Calculated properties

At the HSE06 on r2SCAN geometries level, the oxygen recoil atom in HfO2 (baddeleyite-type monoclinic phase, a < b < c, β = 99°, 3 Hf neighbours, 192 atoms at 0 K, PKA launched ≈3° from [-100], at 59° to the closest bond vector, impact parameter 1.0 Å to the Hf atom 3.4 Å along the path, one run with a 42.8 eV PKA) (remark: not checked against measurements) shows an excess energy of the relaxed damaged cell over the undamaged cell of 5.04 eV.

According to DFT-LDA, the 8-formula-unit perovskite SrZrO3 cell containing 1 Bi and 1 Na in place of Sr atoms (lowest-energy configuration found, zero stress, space group Pm) (remark: not checked against measurements; functionals give different space groups) has a theoretical VBM–CBM gap of 3.55 eV.

At the DD-r2SCAN level, a defect pair of a N-on-As substitution and the As vacancy in zinc-blende GaAs (space group F-43m) (spin magnetic moments of 0 and 1 μB in charge states +3 and +2, respectively) (remark: one charge is never the lowest (negative U); such values missed their lab check) shows an E(q = +3, Req of q = +2) − E(q = +3, Req of q = +3) of 0.45 eV, a Huang–Rhys factor S for relaxation in charge state +3 from the geometry of charge state +2 of 35, an effective phonon energy ħΩ in charge state +3, along the +3/+2 configuration coordinate of 13 meV, an E(q = +2, Req of q = +3) − E(q = +2, Req of q = +2) of 0.33 eV, a Huang–Rhys factor S for relaxation in charge state +2 from the geometry of charge state +3 of 28 and an effective phonon energy ħΩ in charge state +2, along the +3/+2 configuration coordinate of 11 meV.

At the r2SCAN meta-GGA level, Er-doped antipolar orthorhombic Pbca HfO2 with 6.25% Er on the cation sites and 1.56% charge-compensating O vacancies on the O sites (εxx = εyy = 0% referred to the polar phase's (111) plane, this phase's own lowest-energy orientation, one SQS realization, Hf30Er2O63) (remark: not checked against measurements) shows a relative energy (polar Pca2_1 film = 0) of -12.7 meV per formula unit.

At the DFT (PBEsol) level, Ruddlesden-Popper-type Ba5Ti4O13 (stress-free, space group Fmm2, the ideal Ruddlesden-Popper cell's axes a ≤ b, single domain at 0 K and fixed strain) (remark: the same calculation in r2SCAN+rVV10 missed its lab check; functionals disagree over twofold along one direction; the cell is polar, so this may be a frozen ferroelectric's response) shows a smallest eigenvalue of the static dielectric tensor of 42.0, a second-largest eigenvalue of the total (electronic + ionic) dielectric tensor of 51.0 and a static dielectric constant κ along the highest-permittivity principal axis of 65.6.

At the r2SCAN+rVV10 level, the reaction O-H* + ZnEt2 → O-ZnEt* + C2H6 (first ligand exchange) on β-Si3N4(0001), surface coverage 6.0 OH nm⁻² and 6.0 NH nm⁻² (periodic surface cell, 1.50 nm²) shows a r(Zn-O), bond formed, in the product geometry of 1.81 angstrom.

At the r2SCAN+rVV10 level, an N atom (in C6H17HfN2O; bonded to 2 C and Hf, and to Zr of the surface) of the adsorbed product of the step O-Hf(NEtMe)3* + H2O → O-Hf(NEtMe)2(OH)* + HNEtMe (earlier: Hf(NEtMe)4 binds at O-H and loses NEtMe as HNEtMe) on hydroxylated monoclinic ZrO2 (-111) facet with 4.5 μ-OH groups per nm² (surface coverage 0.75 nm⁻²) (remark: the product may have lower forms) shows a N–C bond length of 1.47 angstrom, a N–Hf bond length of 2.16 angstrom, a N(adsorbate)-Zr(surface) bond distance of 2.52 angstrom and a z − z(top heavy atom of the adsorbate-free surface) of 1.0 angstrom.

At the r2SCAN+rVV10 level, a shorted capacitor of tetragonal (P4mm) BaTiO3 (001) on SrO-ended SrRuO3(001) and under SrO-ended SrMoO3(001) (17 cation planes thick, ending in TiO2, cubic perovskite SrRuO3 and cubic perovskite SrMoO3 strained to fit the film, abrupt single-domain model, polarized away from the top interface, at the interface that the polarization points toward) (remark: not checked against measurements) shows an areal density of contacts between titanium in the film and oxygen in the electrode of 6.4 per nm², a minimum Ti(film)–O(electrode) interatomic distance d_min of 1.82 angstrom, an average length of interfacial contacts between Ti atoms of the film and O atoms of the electrode of 1.82 angstrom, an areal density of contacts between oxygen in the film and strontium in the electrode of 25.4 per nm², a minimum O(film)–Sr(electrode) interatomic distance d_min of 2.83 angstrom and an average length of interfacial contacts between O atoms of the film and Sr atoms of the electrode of 2.83 angstrom.

At the PBEsol ΔSCF on r2SCAN geometries level, an N atom (bonded to 6 Ti at 2.05 to 2.20 Å; bonded to the added Ti; in the electrode's outer plane) at Ti on Si's site (2.1 Å into the amorphous SiO2 from the electrode's outer plane) in a stack of TiN(001)/a-SiO2/TiN(001) stack with 1.7 extra O atoms per nm² (remark: atoms' shifts narrowly missed their lab check; one small model of the interface) shows a N 1s BE (vs. EF, calibrated to one measured line) of 397.58 eV, a shift in the nitrogen 1s binding energy from its average in the interior of the electrode in the structure without the defect of 0.14 eV, a N 1s binding energy shift due to initial-state effects, relative to the line averaged over the electrode interior before the defect is introduced of 0.11 eV and a N 1s BE shift due to core-hole screening, relative to the mean line inside the electrode with the defect absent of 0.03 eV.

According to r2SCAN meta-GGA, a Zn atom (bonded to 4 O at 1.92 to 2.16 Å) in amorphous InGaZnO4 generated with a cooling rate of 3 K/ps (pristine structure from quench run 6) (remark: such values missed their lab check; a learned potential made the glass) has a C_Q(⁶⁷Zn) of -26.9 MHz and an electric-field-gradient (EFG) asymmetry η of 0.47.

According to r2SCAN molecular dynamics, the recoil ejection of I from the surface of Si(100)-(2×1):H surface (one H per dimer atom) after substitution of I for H at 3.4 sites/nm² (outward normal impulse on an outermost iodine atom bound to 1 surface silicon atom, recoil energy 4.355 eV, one trajectory in a 1.18 nm² simulation cell at 0 K) has a rise in potential energy 20.59 fs into the simulation of 0.57 eV, a rise in potential energy 42.59 fs into the simulation of 1.35 eV, a rise in potential energy 71.19 fs into the simulation of 2.31 eV, a rise in potential energy 106.39 fs into the simulation of 3.11 eV and a rise in potential energy 152.59 fs into the simulation of 3.36 eV.

According to PBEsol on r2SCAN+rVV10 geometries, a shorted capacitor of polar (Pca21) Hf0.5Zr0.5O2 (001) between N-ended TiN(111) electrodes (8 cation planes thick, ordered alloy, rock-salt TiN strained to fit the film, abrupt single-domain model, polarization counted from cubic fluorite, with 1 O removed for each outermost cation at its top interface, polarized toward the top interface) (remark: not checked against measurements; an electrode reconstructed) has an internal electric field along the film normal (positive along the polarization) of -4.4 MV/cm.

According to r2SCAN ΔSCF on r2SCAN+rVV10 geometries, a C atom (in CH4AlO; bonded to 3 H and Al) of the adsorbed product of the step O-AlMe2* + H2O → O-AlMe(OH)* + CH4 (earlier: AlMe3 monomer binds at O-H and loses Me as CH4) on hydroxylated hexagonal La2O3(0001) (10.0 OH/nm²) (surface coverage 0.83 nm⁻²) (remark: its lab check passed, but had no case like this; one of several forms of this termination; the surface is metastable, as it has a lower form; the product may have lower forms; a little less sure, as it converged slowly) has a C 1s core-level binding energy (CLBE, from the surface's pre-adsorption vacuum level, aligned to one measured peak) of 287.78 eV.

According to r2SCAN+rVV10, the removal of one surface atom as Rh(g) on Rh(111) + 1.3 S/nm² (adsorbed on the bare surface) (0.75 nm^2 surface supercell) (remark: not checked against measurements; an upper bound; its electronic state is in doubt; r2SCAN+rVV10's magnetism here may be an artefact) has a ΔE_rem (minimum over sites found, any ligands supplied by the surface) of 7.57 eV.

According to r2SCAN meta-GGA, Ru diffusion along the Σ7 (321)[-111] symmetric tilt grain boundary in fcc Ir (remark: this method missed its lab check) has a Ru_Ir–V_Ir pair migration barrier along [-111] of 1.46 eV and a Ru_Ir–V_Ir pair migration barrier along [1-45] of 1.48 eV.

According to HSE06 hybrid DFT, a substitutional Ti dopant in diamond (C) (charge +1, spin 1/2, about C1 symmetry, nucleus: C with 4 C at 1.52 to 1.55 Å, 3.86 Å from the atom with the most spin, the higher in isotropic coupling's size of 2 such) has a smallest-magnitude principal value of the ¹³C hyperfine tensor of 11.7 MHz, an intermediate-magnitude principal value of the ¹³C hyperfine tensor of 11.8 MHz, a ¹³C hyperfine principal value Azz (largest in magnitude) of 26.1 MHz and a core contribution to A_iso(¹³C) of -4.75 MHz.

At the B2GP-PLYP-D3(BJ)//ωB97X-D3(BJ) level, the gas-phase ion-pair formation e⁻ + BMe2(tBu) → BMe(tBu)⁺ + CH3⁻ + e⁻ (remark: not checked against measurements) shows a thermodynamic threshold energy at 0 K of 10.09 eV.

At the harmonic transition-state theory on rev-vdW-DF2 level, the reaction Ti(CH3)Cl* → Ti(CH3)* + Cl* on Al-terminated Al3Ti(110) precovered with 5.7 Al(CH3) per nm² (1.4 nm² cell) (remark: this method missed its lab check on clean surfaces' barriers; the layer has a lower arrangement that the search missed; the barrier may be too high, as the path starts above the reactants' lowest state; the layer rearranges into a higher form than its reference, and a lower one may exist; the search may have missed a lower arrangement of the layer) shows a log10 of the forward rate constant in s⁻¹ at 200 °C of 2.9, a log10 of the forward rate constant in s⁻¹ at 300 °C of 4.6 and a log10 of the forward rate constant in s⁻¹ at 400 °C of 5.8.

According to r2SCAN+rVV10, the band of the Hf-Cl stretch of Cl bonded to Hf (mixed with the antisymmetric Zn-O stretch of O bonded to Hf and three Zn; one mode per cell) at the reacting site after the step HfCl4 → HfCl3* + Cl* on bare wz-ZnO(10-10) (supercell cross-section 1.3 nm²) (remark: such values missed their lab check in r2SCAN+rVV10; the product may have lower forms; less sure, as it couples to atoms that were held) has a wave number (harmonic) of 382 cm⁻¹.

At the r2SCAN+rVV10 level, the band of the skeletal bend at C bonded to O and Ru (mixed with the skeletal bend at Ru bonded to six C and O; bend of OH bonded to Ru and Si; the 3rd highest in wavenumber of 3 such; one mode per cell) at the reacting site after the step Ru(chd)(CO)3 → Ru(chd)(CO)2* + CO (chd = 1,3-cyclohexadiene) on low-cristobalite SiO2(101) (single-silanol coverage: 4.9 nm⁻²) (supercell cross-section 1.6 nm²) (remark: not checked against measurements; the product may have lower forms; less sure, as it couples to atoms that were held) shows an IR intensity per cell with the field normal to the surface of 0.8 km/mol.

According to r2SCAN meta-GGA, wurtzite CdSe, space group P6₃mc (No. 186), doped with In at 1.39% of the Cd sites (2.4×10^20 cm^-3) (periodic doping, neutral charge state, lattice vectors held at pristine r2SCAN+rVV10 values, SOC off) (remark: the same calculation in HSE06 missed its lab check) has a m_opt,∥c (undoped host, RBA, matched electron concentration) of 0.243 m_0 and a rigid-band optical mass m*_opt perpendicular to c of the undoped crystal at matched electron density of 0.270 m_0.

At the ωB97X-D3(BJ) level, the gas-phase addition MoO2(acac)2 + SiH4 → Mo(SiH3O)(acac)2(OH) (acac: acetylacetonate) shows a Hirshfeld atomic charge on molybdenum in reactant 1 of 0.93 e, a separation between the H and Si atoms of the second reactant's reacting bond of 1.48 angstrom and a MBO of the reacting H–Si bond in reactant 2 of 0.96.

At the HSE06 (partly with r2SCAN force constants) + T-matrix and Boltzmann transport level, Pt at an interstitial site in 3C-SiC (space group F-43m) (defect charge +2, concentration 1e20 cm⁻³, carrier-phonon scattering not included) (remark: the same calculation in r2SCAN missed its lab check on dopants that give free carriers; the defect's scattering is probably a little low; from a small supercell, whose images affect the defect strongly) shows a defect contribution to the mean phonon scattering rate at 2 THz of 10 ns⁻¹, a defect contribution to the mean phonon scattering rate at 3 THz of 430 ns⁻¹, a defect contribution to the mean phonon scattering rate at 4 THz of 260 ns⁻¹, a defect contribution to the mean phonon scattering rate at 6 THz of 77 ns⁻¹, a defect contribution to the mean phonon scattering rate at 8 THz of 170 ns⁻¹ and a defect contribution to the mean phonon scattering rate at 12 THz of 150 ns⁻¹.

According to LAK on r2SCAN geometries, an In atom (neighbours O at 2.04, 2.13, 2.13, 2.16 and 2.24 Å; H at 2.14 Å; nearest metal In at 3.05 Å; 2.14 Å from the defect) at an O vacancy holding one H (charge 0; as H on metal; the missing O was bonded to 3 In and 1 Ga; nearest metals Ga at 1.7 Å, In at 2.2 Å, In at 2.7 Å, In at 2.8 Å and Ga at 3.5 Å) in a-In-Ga-O (cation ratio In:Ga = 1:1) (remark: a learned potential made the glass; this form is never the stable one in HSE06) has a s-projected atomic spin population (PAW sphere) of 0.003 electrons, a l = 1 projected spin population in the atom's PAW augmentation sphere of 0.005 electrons and a d spin density integrated over the atom's PAW sphere of 0.003 electrons.

According to r2SCAN+rVV10, a Re-on-In substitution in zinc-blende InSb has a nearest-neighbour Re–Sb distance, charge state +1 of 2.60 angstrom, a displacement of Re from the lattice site in charge state +1 of 0.05 angstrom, a nearest-neighbour Re–Sb distance, charge state 0 of 2.60 angstrom and a displacement of Re from the lattice site in charge state 0 of 0.05 angstrom.

At the optB86b-vdW level, 4-layer GaSe with AbbA CaaC AbbA BaaB stacking (sites labeled bottom to top, uppercase for anions and lowercase for cations) (remark: not checked against measurements) shows a ΔV (electrostatic potential averaged over atomic sites, layer 2 − layer 1, counted from the bottom) of 36.5 mV, a ΔV (electrostatic potential averaged over atomic sites, layer 3 − layer 2, counted from the bottom) of -25.1 mV and a ΔV (electrostatic potential averaged over atomic sites, layer 4 − layer 3, counted from the bottom) of -11.0 mV.

At the RPBE ΔSCF on r2SCAN+rVV10 geometries level, an F atom (bonded to 3 Ta of the surface) of reacted HF (split into F (on Ta) and H (on Ta)) on uncovered (110) face of tantalum (surface coverage 0.81 nm⁻²) (remark: not checked against measurements; other products may be lower) shows a F 1s binding energy shift relative to F bonded to H in gas-phase HF (work function of the adsorbate-free surface added) of -4.37 eV.

According to transition-state theory with Eckart tunneling on PBE0-D3(BJ)//ωB97X-D3(BJ), the reaction of Nb(NH2)Cl4 with NH3 to form Nb(NH2)2Cl3 and HCl in the gas phase (remark: the same calculation in ωB97M-V missed its lab check on rates; a lower saddle may exist) has a log10 of the high-pressure-limit rate constant (cm³ molecule⁻¹ s⁻¹) at 100 °C of -20.3, a log10 of the high-pressure-limit rate constant (cm³ molecule⁻¹ s⁻¹) at 200 °C of -18.8, a log10 of the high-pressure-limit rate constant (cm³ molecule⁻¹ s⁻¹) at 300 °C of -17.8 and a log10 of the high-pressure-limit rate constant (cm³ molecule⁻¹ s⁻¹) at 400 °C of -17.1.

At the HISS level, O at an interstitial site in amorphous In-Ga-Zn oxide (In:Ga:Zn = 2:1:2 at. ratio) (remark: a learned potential made the glass; not checked against measurements; it may sooner change its charge at some sites; a lower hop is often missed) shows a standard deviation over sites of the lowest single-hop barrier (charge -2, the spare oxide ion moves on) of 0.32 eV.

At the rev-vdW-DF2//r2SCAN+rVV10 level, the etch step SF4(g) → F (on 2 Ga) + SF3 (on 1 O) (SF4 breaking its S-F bond) on bare β-Ga2O3(010) (1.37 nm² cell) (remark: not checked against measurements; the surface is metastable, as it has a lower form) shows a ΔE (separated reactants → product) of -1.98 eV.

According to r2SCAN+rVV10, polar o-HfO2 with 6.25% of the cations replaced by In and 1.56% of the O sites left vacant as compensation (Hf30In2O63 SQS (one configuration), (001) film strained biaxially by +2%, collective polarization reversal, o-t-o path) (remark: the tetragonal structure is no minimum here, so the path may pass by others) has a volume per cation site at the transition state of 34.39 Å^3 and a theoretical VBM–CBM gap (at the transition state) of 4.15 eV.

At the harmonic transition-state theory on RPBE//rev-vdW-DF2 level, the ALD surface step RuCl4* + H* → RuCl3* + HCl* on Ru(0001) with 11.8 nm⁻² of preadsorbed H (cell cross-section 1.02 nm^2) (remark: the barrier may be too high, as the path starts above the reactants' lowest state; the barrier may be too low, as DFT didn't follow the whole path; DFT didn't follow the whole path; may be too fast, as any rise to the separated fragments isn't counted) shows a log10 of the forward rate constant in s⁻¹ at 200 °C, per site at unit coverages of -5.2, a log10 of the forward rate constant in s⁻¹ at 300 °C, per site at unit coverages of -1.7 and a log10 of the forward rate constant in s⁻¹ at 400 °C, per site at unit coverages of 0.7.